DFT results

## amorphous HfO2 with 6.7 OH per nm², Cl atom (bonded to Nb, and to Hf of the surface) of intact adsorbed NbCl5, coverage 0.84 per nm²
r²SCAN ΔSCF on r²SCAN+rVV10 geometries results
remark: not checked against measurements; one small patch, and a learned potential made the glass; a bond of the surface opens
ΔBE Cl 2p3/2 vs. gaseous NbCl$_5$ reference averaged over 5 Cl atoms bonded to Nb: -2.66 eV
ΔE$_{IS}$(Cl 2p3/2) relative to Cl bonded to Nb in gaseous NbCl$_5$, averaged over 5 such Cl atoms: -1.92 eV
chlorine 2p3/2 shift, final-state (screening) part, relative to Cl bonded to Nb in gaseous NbCl$_5$, averaged over 5 such atoms: -0.74 eV